Computed values

B<sub>2</sub>O<sub>3</sub> (space group Cmcm) by r2SCAN+rVV10 -> modulus of rigidity 47 GPa, tensile modulus 112 GPa; vs observed: B2O3 (amorphous): shear modulus 6.9 GPa, Young's modulus 17 GPa